Computed values

acetic acid adsorbed on hydroxylated monoclinic ZrO2(001), with 7.5 bridging OH per nm², coverage 0.93 per nm², intact | r²SCAN+rVV10 (remark: at best metastable, as a reacted form is lower in r2SCAN+rVV10) | shortest bond length between an O atom of the adsorbate and an Zr atom of the surface 2.32 Å | shortest hydrogen bond (O-H···O), adsorbate H to acceptor 1.53 Å | largest O-H bond length change, adsorbed minus free molecule 0.062 Å | largest C-O bond length change, adsorbed minus free molecule -0.059 Å | largest Δr(C–C) upon adsorption -0.006 Å